DFT results

1. gaseous Rh(CO)(PF3), name: carbonyl(trifluorophosphine)rhodium: ωB97M-V//ωB97X-D3(BJ) (remark: spin-contaminated) Rh 4d AO contribution to the ionized MO (vertical ionization) 54 %, P 3s AO contribution to the ionized MO (vertical ionization) 11 %, P 3p AO contribution to the ionized MO (vertical ionization) 9 %, C 2s AO contribution to the ionized MO (vertical ionization) 7 %, C 2p AO contribution to the ionized MO (vertical ionization) 6 %, F 2p AO contribution to the ionized MO (vertical ionization) 5 %
2. gaseous RhCl2(OH), name: dichloro(hydroxo)rhodium: ωB97M-V//ωB97X-D3(BJ) (remark: a ground state's spin is unsure) Rh 4d AO contribution to the ionized MO (vertical ionization) 56 %, Cl 3p AO contribution to the ionized MO (vertical ionization) 35 %, O 2p AO contribution to the ionized MO (vertical ionization) 9 %, RMS radius of the orbital vacated by vertical ionization 1.7 Å
3. gaseous Rh(Me-amd)2, name: bis(N,N'-dimethylacetamidinato)rhodium: ωB97M-V//ωB97X-D3(BJ) Rh 4d AO contribution to the ionized MO (vertical ionization) 78 %, Rh 5s AO contribution to the ionized MO (vertical ionization) 16 %, N 2p AO contribution to the ionized MO (vertical ionization) 4 %, RMS radius of the orbital vacated by vertical ionization 1.2 Å
4. gaseous Rh(OH)3, name: trihydroxorhodium: ωB97M-V//ωB97X-D3(BJ) Rh 4d AO contribution to the ionized MO (vertical ionization) 75 %, Rh 5s AO contribution to the ionized MO (vertical ionization) 13 %, O 2p AO contribution to the ionized MO (vertical ionization) 10 %, RMS radius of the orbital vacated by vertical ionization 1.2 Å
5. gaseous RhBr(CO)2, name: bromodicarbonylrhodium: ωB97M-V//ωB97X-D3(BJ) Rh 4d AO contribution to the ionized MO (vertical ionization) 77 %, Rh 5s AO contribution to the ionized MO (vertical ionization) 11 %, Br 4p AO contribution to the ionized MO (vertical ionization) 7 %, RMS radius of the orbital vacated by vertical ionization 1.3 Å
6. gaseous Rh(PF3)3, name: tris(trifluorophosphine)rhodium: ωB97M-V//ωB97X-D3(BJ) Rh 4d AO contribution to the ionized MO (vertical ionization) 43 %, P 3p AO contribution to the ionized MO (vertical ionization) 19 %, P 3s AO contribution to the ionized MO (vertical ionization) 19 %, F 2p AO contribution to the ionized MO (vertical ionization) 9 %, share of the vertical-ionization hole orbital not accounted for by the isolated atoms' occupied shells 7 %, RMS radius of the orbital vacated by vertical ionization 1.8 Å
7. gaseous RhMe(CO)2, name: dicarbonyl(methyl)rhodium: ωB97M-V//ωB97X-D3(BJ) Rh 4d AO contribution to the ionized MO (vertical ionization) 79 %, Rh 5s AO contribution to the ionized MO (vertical ionization) 10 %, C 2p AO contribution to the ionized MO (vertical ionization) 7 %, RMS radius of the orbital vacated by vertical ionization 1.2 Å
8. gaseous RhS, name: rhodium monosulfide: ωB97M-V//ωB97X-D3(BJ) Rh 4d AO contribution to the ionized MO (vertical ionization) 100 %, RMS radius of the orbital vacated by vertical ionization 1.0 Å
9. gaseous Rh(CO), name: carbonylrhodium: ωB97M-V//ωB97X-D3(BJ) Rh 4d AO contribution to the ionized MO (vertical ionization) 62 %, Rh 5s AO contribution to the ionized MO (vertical ionization) 26 %, C 2s AO contribution to the ionized MO (vertical ionization) 5 %, RMS radius of the orbital vacated by vertical ionization 1.4 Å
10. gaseous RhF, name: rhodium monofluoride: ωB97M-V//ωB97X-D3(BJ) Rh 4d AO contribution to the ionized MO (vertical ionization) 87 %, F 2p AO contribution to the ionized MO (vertical ionization) 11 %, RMS radius of the orbital vacated by vertical ionization 1.1 Å
11. gaseous Rh(acac)(chd), name: (acetylacetonato)(1,3-cyclohexadiene)rhodium: ωB97M-V//ωB97X-D3(BJ) Rh 4d AO contribution to the ionized MO (vertical ionization) 84 %, Rh 5s AO contribution to the ionized MO (vertical ionization) 7 %, RMS radius of the orbital vacated by vertical ionization 1.2 Å
12. gaseous RhOF, name: fluorooxorhodium: ωB97M-V//ωB97X-D3(BJ) Rh 4d AO contribution to the ionized MO (vertical ionization) 57 %, O 2p AO contribution to the ionized MO (vertical ionization) 22 %, F 2p AO contribution to the ionized MO (vertical ionization) 20 %, RMS radius of the orbital vacated by vertical ionization 1.4 Å
13. gaseous Rh(acac)(C4H6), name: (acetylacetonato)(butadiene)rhodium: ωB97M-V//ωB97X-D3(BJ) Rh 4d AO contribution to the ionized MO (vertical ionization) 84 %, Rh 5s AO contribution to the ionized MO (vertical ionization) 6 %, O 2p AO contribution to the ionized MO (vertical ionization) 4 %, RMS radius of the orbital vacated by vertical ionization 1.2 Å